DFT results

[r2SCAN+rVV10] β-ZrF4(100) with one added ZrF4 unit, reaction Zr* + 4 F* + en(g) → ZrF4(en)(g) (en = ethylenediamine) at the added Zr atom (originally bonded to 6 F), 1.54 nm² surface cell (remark: not checked against measurements): overall reaction energy per atom removed = 0.13 eV
[RPBE//r2SCAN+rVV10] MgF2(110), reaction Mg* + 2 F* + H(Me2amd)(g) → Mg vacancy + MgF(Me2amd)(g) + HF(g) (Me2amd = N,N'-dimethylacetamidinate) at a top Mg atom (originally bonded to 5 F), 1.58 nm² cell (remark: r2SCAN+rVV10 missed its lab check on which materials etch): overall reaction energy per atom removed = 4.42 eV
[HSE06-D3(BJ)//r2SCAN+rVV10] SnF4(001) surface, reaction Sn* + 4 F* + 3 Htfac(g) → Sn vacancy + SnF(tfac)3(g) + 3 HF(g) (tfac = trifluoroacetylacetonate) at a top Sn atom (originally bonded to 6 F), 1.65 nm² surface cell (remark: r2SCAN+rVV10 missed its lab check on which materials etch): overall reaction energy per atom removed = 3.78 eV
[r2SCAN+rVV10] rutile-structured SnO2(110) after surface fluorination to 9.3 F/nm², reaction Sn* + 4 F* + 2 Si(CH3)3(OCH3)(g) → Sn vacancy + SnF2(OCH3)2(g) + 2 SiF(CH3)3(g) at a top Sn atom (originally bonded to 5 O and 1 F), 1.29 nm² surface cell (remark: this method missed its lab check on which materials etch; sensitive to the slab's thickness): overall reaction energy per atom removed = 5.36 eV
[ωB97M-V//r2SCAN+rVV10] five-coordinate site of GaF3(01-12), reaction Ga* + 3 F* + 2 Zn(C2H5)2(g) → Ga vacancy + GaF(C2H5)2(g) + 2 ZnF(C2H5)(g) at a top Ga atom (originally bonded to 5 F), 2.01 nm² surface cell (remark: r2SCAN+rVV10 missed its lab check on which materials etch): overall reaction energy per atom removed = 3.65 eV
[RPBE//r2SCAN+rVV10] MnCl2(s) [R-3m], etch reaction MnCl2(s) + Hacnac(g) → MnCl(acnac)(g) + HCl(g) (acnac = 4-iminopent-2-en-2-olate) (remark: only r2SCAN+rVV10 has a lab check's verdict): overall reaction energy per atom removed = 1.01 eV
[rev-vdW-DF2//r2SCAN+rVV10] bulk Y2O3 [Ia-3], etch reaction 1/2 Y2O3(s) + 3 HCl(g) + 2 THF(g) → YCl3(THF)2(g) + 1.5 H2O(g) (remark: only r2SCAN+rVV10 has a lab check's verdict): overall reaction energy per atom removed = -1.45 eV
[ωB97M-V//r2SCAN+rVV10] bulk LaCl3 [P63/m], etch reaction LaCl3(s) + 2 Htfac(g) → LaCl(tfac)2(g) + 2 HCl(g) (tfac = trifluoroacetylacetonate) (remark: only r2SCAN+rVV10 has a lab check's verdict): overall reaction energy per atom removed = 2.69 eV
[rev-vdW-DF2//r2SCAN+rVV10] bulk InF3 [R-3c], etch reaction InF3(s) + CH3SH(g) → InF2(SCH3)(g) + HF(g) (remark: only r2SCAN+rVV10 has a lab check's verdict): overall reaction energy per atom removed = 2.40 eV
[HSE06-D3(BJ)//r2SCAN+rVV10] fluorinated monoclinic HfO2(-111), with 18.3 F per nm², reaction Hf* + 4 F* + 3 Zn(C2H5)2(g) → Hf vacancy + HfF(C2H5)3(g) + 3 ZnF(C2H5)(g) at a top Hf atom (originally bonded to 6 F; already out on the surface, 6.3 Å from its lattice site), in a rebuilt form of the surface, 1.31 nm² cell (remark: r2SCAN+rVV10 missed its lab check on which materials etch; the surface has many rebuilt forms, and lower ones may exist; the surface is metastable, as it has a lower form): overall reaction energy per atom removed = 5.95 eV
[r2SCAN+rVV10] CdF2(111) surface, reaction Cd* + 2 F* + C2H6(g) → Cd vacancy + CdF(C2H5)(g) + HF(g) at a top Cd atom (originally bonded to 7 F), 1.50 nm² surface cell (remark: this method missed its lab check on which materials etch): overall reaction energy per atom removed = 5.33 eV
[rev-vdW-DF2//r2SCAN+rVV10] CaO(s) [Fm-3m], etch reaction CaO(s) + 2 HCl(g) + TMEDA(g) → CaCl2(TMEDA)(g) + H2O(g) (TMEDA = tetramethylethylenediamine) (remark: only r2SCAN+rVV10 has a lab check's verdict): overall reaction energy per atom removed = -1.03 eV